Calculated properties

| Formula | System | Functional | Remark | Result |
|---|---|---|---|---|
| a-GeSe2 | reaction Se-Se + HCl → Se-Cl + H-Se of one molecule with one Se-Se bond, representative site, Se–Se bond 2.35 Å, attacked Se bound to 1 Se and 1 Ge, leaving Se bound to 1 Se and 1 Ge at 96° to the bond | PBE0-D3(BJ) on r²SCAN+rVV10 geometries | a learned potential made the glass; the highest of 2 saddles; the attacked bond doesn't fully break | theoretical zone-center band gap of the transition-state supercell 2.56 eV |
| a-Nb2O5 | reaction Nb-O + HF → Nb-F + H-O of one molecule with one Nb-O bond, for one representative 1.9 Å Nb–O bond, attacked Nb coordinated by 6 O, leaving O by 3 Nb, at 106° and 131° to the breaking bond | PBE0-D3(BJ) on r²SCAN+rVV10 geometries | a learned potential made the glass | theoretical E_LUMO − E_HOMO at Γ for the starting cell without the molecule 4.87 eV; theoretical HOMO–LUMO gap of the reactant-complex cell at Γ 4.88 eV |
| a-Y2Si2O7 | reaction Si-O + HF → Si-F + H-O of one molecule with one Si-O bond, one reaction site chosen for a low transition state: 1.64 Å bond, attacked Si 4-fold coordinated by O, leaving O linked to 1 Si and 2 Y, making angles of 106° and 147° with the bond | PBE0-D3(BJ) on r²SCAN+rVV10 geometries | a learned potential made the glass; the molecule splits at another bond first | theoretical E_g (supercell, Γ, product state) 6.58 eV |
| a-InGaZnO4 | reaction Zn-O + NH3 → Zn-NH2 + H-O of one molecule with one Zn-O bond, at a representative 1.97 Å Zn–O bond, attacked Zn coordinated by 5 O, leaving O by 1 Zn and 3 In at 92°, 115° and 139° to the bond | PBE0-D3(BJ) on r²SCAN+rVV10 geometries | a learned potential made the glass; the attacked bond doesn't fully break | theoretical zone-center band gap of the transition-state supercell 3.04 eV; theoretical E_g (supercell, Γ, product state) 3.00 eV |
| amorphous La2Hf2O7 | reaction La-O + HCl → La-Cl + H-O of one molecule with one La-O bond, at one 2.55 Å bond picked as typical, with the attacked La bonded to 8 O, and the leaving O to 2 Hf and 2 La at angles of 95°, 99° and 129° to the bond | PBE0-D3(BJ) on r²SCAN+rVV10 geometries | a learned potential made the glass | theoretical E_LUMO − E_HOMO at Γ for the starting cell without the molecule 6.05 eV |
| amorphous sp²-bonded BN | reaction B-N + H2S → B-SH + H-N of one molecule with one B-N bond, at one 1.42 Å bond picked as typical, with the attacked B bonded to 3 N, and the leaving N to 3 B at angles of 102° and 115° to the bond | PBE0-D3(BJ) on r²SCAN+rVV10 geometries | the glass is a bond-switching model | theoretical E_LUMO − E_HOMO at Γ for the starting cell without the molecule 4.25 eV; theoretical HOMO–LUMO gap of the reactant-complex cell at Γ 4.23 eV |
| amorphous GeSe | reaction Ge-Ge + HCl → Ge-Cl + H-Ge of one molecule with one Ge-Ge bond, at one 2.47 Å bond picked as typical, with the attacked Ge bonded to 2 Se and 2 Ge, and the leaving Ge to 2 Se and 2 Ge at angles of 91°, 102° and 151° to the bond | PBE0-D3(BJ) on r²SCAN+rVV10 geometries | a learned potential made the glass | theoretical E_LUMO − E_HOMO at Γ for the starting cell without the molecule 1.97 eV; theoretical HOMO–LUMO gap of the reactant-complex cell at Γ 1.97 eV; theoretical E_g (supercell, Γ, product state) 1.85 eV |
| a-Zn2SiO4 | reaction Si-O + NH3 → Si-NH2 + H-O of one molecule with one Si-O bond, at one 1.6 Å bond between the attacked Si (bonded to 4 O) and the leaving O (bonded to 1 Si and 1 Zn, bond angle 109°), selected for its low transition state | r²SCAN+rVV10 | a learned potential made the glass; leaves out any barrier to the bond's final parting | theoretical zone-center band gap of the transition-state supercell 2.58 eV |
| a-SiO2 after densification | reaction Si-O + H2 → Si-H + H-O of one molecule with one Si-O bond, one typical bond, r = 1.61 Å, θ(Si–O–Si) = 142°, nearest neighbors of attacked Si: 4 O, of leaving O: 2 Si | PBE0-D3(BJ) on r²SCAN+rVV10 geometries | the glass is a bond-switching model | theoretical E_LUMO − E_HOMO at Γ for the starting cell without the molecule 8.34 eV; theoretical HOMO–LUMO gap of the reactant-complex cell at Γ 8.39 eV; theoretical zone-center band gap of the transition-state supercell 7.21 eV; theoretical E_g (supercell, Γ, product state) 8.14 eV |
| amorphous WO3 | reaction W-O + H2S → W-SH + H-O of one molecule with one W-O bond, at one 1.7 Å bond picked for a low product, with the attacked W bonded to 4 O, and the leaving O to 1 W | r²SCAN+rVV10 | a learned potential made the glass; its cells are open ones, with large voids; the attacked bond doesn't fully break | theoretical zone-center band gap of the transition-state supercell 1.95 eV; theoretical E_g (supercell, Γ, product state) 2.24 eV |
| a-HfSiO4 | reaction Si-O + HBr → Si-Br + H-O of one molecule with one Si-O bond, one typical bond, r = 1.6 Å, θ(Si–O–Si) = 131°, nearest neighbors of attacked Si: 4 O, of leaving O: 2 Si | PBE0-D3(BJ) on r²SCAN+rVV10 geometries | a learned potential made the glass | theoretical E_LUMO − E_HOMO at Γ for the starting cell without the molecule 6.71 eV |
| amorphous HfAl2O5 | reaction Al-O + HCl → Al-Cl + H-O of one molecule with one Al-O bond, at one 1.99 Å bond picked for a low transition state, with the attacked Al bonded to 5 O, and the leaving O to 2 Al and 1 Hf at angles of 86° and 130° to the bond | PBE0-D3(BJ) on r²SCAN+rVV10 geometries | a learned potential made the glass | theoretical E_LUMO − E_HOMO at Γ for the starting cell without the molecule 6.43 eV |
| B- and P-doped silica glass with B:P:Si = 3:2:14 (simulated as Si28B6P4O75) | reaction Si-O + HCl → Si-Cl + H-O of one molecule with one Si-O bond, one typical bond, r = 1.61 Å, θ(Si–O–Si) = 150°, nearest neighbors of attacked Si: 4 O, of leaving O: 2 Si | PBE0-D3(BJ) on r²SCAN+rVV10 geometries | the glass is a bond-switching model | theoretical E_LUMO − E_HOMO at Γ for the starting cell without the molecule 7.63 eV; theoretical HOMO–LUMO gap of the reactant-complex cell at Γ 7.66 eV; theoretical zone-center band gap of the transition-state supercell 7.25 eV; theoretical E_g (supercell, Γ, product state) 7.55 eV |
| a-TeO2 | reaction Te-O + H2O → Te-OH + H-O of one molecule with one Te-O bond, one typical bond, r = 2.02 Å, θ(Te–O–Te) = 119°, nearest neighbors of attacked Te: 4 O, of leaving O: 2 Te | PBE0-D3(BJ) on r²SCAN+rVV10 geometries | a learned potential made the glass; the attacked bond doesn't fully break | theoretical zone-center band gap of the transition-state supercell 4.72 eV; theoretical E_g (supercell, Γ, product state) 4.73 eV |
| a-In2O3 | reaction In-O + HBr → In-Br + H-O of one molecule with one In-O bond, attack at In 5-fold coordinated by O, leaving O 3-fold coordinated by In at 93° and 115° to the reacting bond, one 2.07 Å bond chosen for low TS and product energies | r²SCAN+rVV10 | a learned potential made the glass; the molecule splits at another bond first; the attacked bond doesn't fully break | theoretical E_g (supercell, Γ, product state) 1.28 eV |
| amorphous Y2O3 | reaction Y-O + HCl → Y-Cl + H-O of one molecule with one Y-O bond, at one 2.23 Å bond picked as typical, with the attacked Y bonded to 6 O, and the leaving O to 4 Y at angles of 104°, 110° and 115° to the bond | PBE0-D3(BJ) on r²SCAN+rVV10 geometries | a learned potential made the glass | theoretical E_LUMO − E_HOMO at Γ for the starting cell without the molecule 5.96 eV |
| a-MgSiO3 | reaction Mg-O + NH3 → Mg-NH2 + H-O of one molecule with one Mg-O bond, attack at Mg in 6-fold O coordination, breaking a typical 2.19 Å bond to O, which has 1 Si and 3 Mg nearest neighbors and bond angles of 90°, 90° and 99° with that bond | r²SCAN+rVV10 | a learned potential made the glass | theoretical E_LUMO − E_HOMO at Γ for the starting cell without the molecule 4.46 eV; theoretical HOMO–LUMO gap of the reactant-complex cell at Γ 4.73 eV; theoretical E_g (supercell, Γ, product state) 3.45 eV |
| FSG (SiOF) with 7 at.% F (modeled as Si36F8O68) | reaction Si-O + H2S → Si-SH + H-O of one molecule with one Si-O bond, at one 1.59 Å bond picked as typical, with the attacked Si bonded to 1 F and 3 O, and the leaving O to 2 Si at an angle of 153° to the bond | PBE0-D3(BJ) on r²SCAN+rVV10 geometries | the glass is a bond-switching model; the attacked bond doesn't fully break | theoretical zone-center band gap of the transition-state supercell 6.50 eV; theoretical E_g (supercell, Γ, product state) 6.54 eV |
| a-Ta2O5 | reaction Ta-O + HCl → Ta-Cl + H-O of one molecule with one Ta-O bond, one typical bond, r = 1.9 Å, θ(Ta–O–Ta) = 141°, nearest neighbors of attacked Ta: 6 O, of leaving O: 2 Ta | PBE0-D3(BJ) on r²SCAN+rVV10 geometries | a learned potential made the glass | theoretical E_LUMO − E_HOMO at Γ for the starting cell without the molecule 5.52 eV |
| hydrogenated a-SiC containing 42 atom % H (Si40C44H60 supercell) | reaction Si-Si + CH3OH → Si-OCH3 + H-Si of one molecule with one Si-Si bond, single 2.39 Å Si–Si bond, a low-TS choice, attacked Si linked to 2 C and 2 Si, leaving Si linked to 1 H, 2 C and 1 Si at angles of 98°, 116° and 116° to the bond | PBE0-D3(BJ) on r²SCAN+rVV10 geometries | the glass is a bond-switching model | theoretical E_LUMO − E_HOMO at Γ for the starting cell without the molecule 4.35 eV; theoretical HOMO–LUMO gap of the reactant-complex cell at Γ 4.28 eV; theoretical zone-center band gap of the transition-state supercell 3.92 eV; theoretical E_g (supercell, Γ, product state) 4.28 eV |
| amorphous SiO2 with one OH group per six Si atoms (Si36O75H6 model) | reaction Si-OH + CH3OH → Si-OCH3 + H2O of one molecule with one Si-OH bond, at a 1.61 Å scissile bond chosen as representative, where the attacked silicon has 4 O ligands and the leaving oxygen binds 1 H and 1 Si at 122° to the bond | PBE0-D3(BJ) on r²SCAN+rVV10 geometries | the glass is a bond-switching model | theoretical E_LUMO − E_HOMO at Γ for the starting cell without the molecule 8.08 eV; theoretical HOMO–LUMO gap of the reactant-complex cell at Γ 7.01 eV; theoretical E_g (supercell, Γ, product state) 7.49 eV |
| a-Al3O3N | reaction Al-N + NH3 → Al-NH2 + H-N of one molecule with one Al-N bond, one typical bond, r(Al–N) = 1.91 Å, CN(attacked Al) = 1 O + 3 N, CN(leaving N) = 4 Al, θ at N = 87°, 113°, 114° relative to the bond | PBE0-D3(BJ) on r²SCAN+rVV10 geometries | a learned potential made the glass; the attacked bond doesn't fully break | theoretical zone-center band gap of the transition-state supercell 5.61 eV; theoretical E_g (supercell, Γ, product state) 5.51 eV |
| amorphous hydrogenated silicon carbonitride (a-SiCN:H) containing 21 at.% hydrogen (Si46N32C26H28 model) | reaction Si-H + HBr → Si-Br + H2 of one molecule with one Si-H bond, single 1.5 Å bond chosen as typical, d(Si–H) = 1.50 Å and d(Si–C) = 1.82, 1.84, 1.88 Å at the attacked Si, leaving H coordinated to 1 Si | PBE0-D3(BJ) on r²SCAN+rVV10 geometries | the glass is a bond-switching model; this glass's gap and easiest reactions may be those of defects | theoretical E_LUMO − E_HOMO at Γ for the starting cell without the molecule 3.17 eV; theoretical HOMO–LUMO gap of the reactant-complex cell at Γ 2.76 eV; theoretical zone-center band gap of the transition-state supercell 2.70 eV; theoretical E_g (supercell, Γ, product state) 3.08 eV |
| amorphous SiOCN with 11 at.% H (Si40O40N18C10H14 model) | reaction Si-O + CH3OH → Si-OCH3 + H-O of one molecule with one Si-O bond, attack at the Si of one SiO2N2 unit, 1.62 Å bond taken as typical, leaving O shared by 2 Si with a bridging angle of 130° | PBE0-D3(BJ) on r²SCAN+rVV10 geometries | the glass is a bond-switching model | theoretical E_LUMO − E_HOMO at Γ for the starting cell without the molecule 6.04 eV; theoretical HOMO–LUMO gap of the reactant-complex cell at Γ 6.07 eV; theoretical zone-center band gap of the transition-state supercell 5.91 eV; theoretical E_g (supercell, Γ, product state) 6.18 eV |